Computed values

We ran DFT-r2SCAN on η-carbide CMo6Ni6 and found that its volume is 12.2 A^3/atom.

When Y3Cd2Ga4Ge2 (P-3m1) is calculated with DFT-r2SCAN, the volume is 21.9 A^3/atom.

When Ga2LaNi (Cmcm) is calculated with DFT-r2SCAN, the volume is 19.8 A^3/atom.

We ran DFT-r2SCAN on BaLaPtSi3 (Cmme) and found that its volume is 23.7 A^3/atom.